First-principles data

r2SCAN run on orthorhombic LaIn5 intermetallic (Immm, no. 71) finished: distance between nearest indium atoms = 2.98 Å, minimum lanthanum–indium bond distance d_min = 3.34 Å
r2SCAN run on rhombohedral lanthanum oxide (La2O3) (R-3c, no. 167) finished: minimum lanthanum–oxygen bond distance d_min = 2.40 Å
r2SCAN run on Ti2PdPt5 (Pbam) finished: minimum palladium–platinum bond distance d_min = 2.76 Å, distance between nearest platinum atoms = 2.76 Å, minimum titanium–platinum bond distance d_min = 2.76 Å
r2SCAN+U run on cubic indium chromium fluoride (In3CrF6) (Fm-3m, no. 225) finished: minimum chromium–fluorine bond distance d_min = 1.92 Å, minimum indium–fluorine bond distance d_min = 2.53 Å